DFT-HSE06 run on Al1 N2 Sc3 (P6₃/mmc), As atom occupying a N lattice site, substituted fraction x = 1/16 finished: substitution energy E_sub = 4.11 eV
HISS run on I1 N3 Rb2 (100) (P4/mbm), slab thickness = 15.5 Å finished: E_vac − E_VBM = 6.35 eV
DFT-HSE06 run on Hf1 O1 Zr1 (P2/m) finished: Debye temperature derived from elastic moduli = 448.3 K
PET-OMAD-S (machine-learned potential) run on As5 B3 Ga3 N1 (P2), neutral vacant As site (site 1 of 3), 24 atoms per supercell, pure elements as reference finished: defect formation enthalpy ΔH_f = 0.72 eV
PBEsol+DMFT run on As1 Cu1 O4 (I4̄), neutral Cu-on-As antisite defect, 24-atom host supercell finished: largest long-lived d-shell local moment in the paramagnetic state = 0.271 μB, maximum equal-time d-shell moment = 0.982 μB
DFT-r2SCAN run on Ni2 Sn1 Zr2 (100) (P4₂/mnm), slab thickness = 14.0 Å finished: mean nearest-neighbour (NN) spacing = 2.594 Å, distance between the top and bottom atomic planes of the slab = 12.83 Å, minimum atomic pair distance r_min = 2.462 Å
HSE06+D3 run on Ge1 Se10 Sn4 (C2/m) finished: average interlayer distance d = 6.336 Å
r²SCAN+SOC run on P4 Ru6 Zr1 (P6̄m2) finished: density of electronic states g(E) within roughly 0.4 eV on either side of the Fermi level = 0.358 states/eV per atom
WC run on Mg5 Ni1 O6 (C2/m), neutral vacant O site (site 2 of 2), 36-atom host supercell finished: total spin magnetic moment of the cell = 5.945 μB, largest on-site spin moment = 1.517 μB
DFT-r2SCAN run on CrPt5As (P4/mmm) finished: density of electronic states g(E) within roughly 0.4 eV on either side of the Fermi level = 0.694 states/eV per atom, DOS spin polarization near E_F = 63.00 %, largest on-site spin moment = 3.329 μB
DFT-r2SCAN run on V4NiGa (Cmmm), (100) surface, 3.9 Å film finished: work function φ = 4.41 eV
rev-vdW-DF2 run on Ag2 Au4 Ca1 (101) (I4/mmm), slab thickness = 12.8 Å (remark: doubtful: it includes the strain energy of another functional's geometry) finished: surface energy γ = 1.04 J/m²
DFT-PBEsol run on Hg1 Te3 Zn2 (P3m1) finished: mean atomic volume = 29.9 Å3/atom
DFT-r2SCAN run on Ca2 Pb1 (Pnma) (remark: doubtful: it includes the strain energy of another functional's geometry) finished: formation energy = -0.71 eV per atom; vs experimental value: formation enthalpy -215.48 kJ/mol (298 K)
DFT-HSE06 run on KNa2AsI6 (R3) finished: calculated largest gap near E_F = 3.379 eV, calculated energy separation between the highest filled and lowest empty states = 3.379 eV
DFT-PBEsol run on Al1 As4 Ga1 Sc2 (Amm2) finished: bulk modulus = 63 GPa
DFT-r2SCAN run on Se3 Ta2 (010) (P2₁/m), slab thickness = 5.0 Å finished: electron affinity χ = 4.17 eV
DFT-PBEsol run on Ca1 Fe2 P1 Si1, film with its surfaces parallel to the (100) planes, around 8 angstroms thick, outermost calcium swapped out for strontium finished: work function φ = 3.55 eV
DFT-PBEsol run on CrNiP (P-62m), neutral P vacancy (9-fold site), 27-atom cell (remark: doubtful) finished: average outward displacement of the defect's nearest neighbors = -0.053 Å, displacement d_max of the most displaced host atom = 0.139 Å
DFT-HSE06 run on Ca2 O7 Ta2 (C2/m), Zr atom occupying a Ta lattice site, substituted fraction x = 1/6 finished: substitution energy E_sub = 2.31 eV
DFT-PBEsol run on Hf4Ti2CN5 (P1), neutral Hf vacancy (site 2 of 4), 24-atom cell finished: density of electronic states g(E) within roughly 0.4 eV on either side of the Fermi level = 0.273 states/eV per atom
DFT-r2SCAN run on Bi2 Hf1 P2 Ti3 (112̄0) (P3m1), slab thickness = 3.7 Å finished: density of electronic states g(E) within roughly 0.2 eV on either side of the Fermi level = 0.674 states/eV per atom
DFT (LDA) run on InGa4P2Sb3 (Cm), Si substituting for Ga (next to 1 P and 3 Sb), 1 in 12 finished: density of electronic states g(E) within roughly 0.4 eV on either side of the Fermi level = 0.183 states/eV per atom
DFT-PBEsol run on half-Heusler MgPdSb (110), slab thickness = 15.5 Å finished: surface energy γ = 0.99 J/m²
DFT (LDA) run on Br3 K1 Tl2 (010) (Immm), slab thickness = 16.4 Å finished: electron affinity χ = 2.88 eV
AM05 run on Ga2 Zr1 (010) (Cmmm), slab thickness = 12.8 Å (remark: doubtful: the k-mesh, or the interpolation on it, may be too coarse) finished: density of electronic states g(E) within roughly 0.2 eV on either side of the Fermi level = 0.352 states/eV per atom
DFT-PBEsol run on S3 Sc2 Zr1 (P6₃/mmc), neutral vacant Sc site, 36-atom host supercell finished: density of electronic states g(E) within roughly 0.4 eV on either side of the Fermi level = 0.443 states/eV per atom
r²SCAN+SOC run on Mo4 Nb1 Ta3 (P4/mmm), Ti atom occupying a Ta lattice site (site 3 of 3), substituted fraction x = 1/12 finished: density of electronic states g(E) within roughly 0.4 eV on either side of the Fermi level = 0.777 states/eV per atom
DFT-PBEsol run on Co4Fe4PdPt3Ni4 (C2/m) finished: mean nearest-neighbour (NN) distance of palladium for a coordination number of 12 = 2.568 Å, mean nearest-neighbour (NN) distance of platinum for a coordination number of 12 = 2.570 Å
PET-OMat-S (machine-learned potential) run on Al2 Co3 Ti5 (P4/mmm) finished: mean atomic volume = 14.5 Å3/atom
DFT-HSE06 run on angelellite (Fe₄As₂O₁₁) (P1̄), Mn atom occupying a Fe lattice site (site 2 of 2), substituted fraction x = 1/8 (remark: not the ground state; doubtful: it includes the strain energy of another functional's geometry) finished: substitution energy E_sub = -0.49 eV
DFT-r2SCAN run on Fe4CoNi15 (P4/mmm), Al substituting for Fe (site 1 of 2), 12.5% Al finished: unit-cell edge length a = 3.502 Å, c = 17.64 Å, mean dopant–neighbour distance over the 12 closest atoms = 2.493 Å, relative change in mean atomic volume = 0.209 %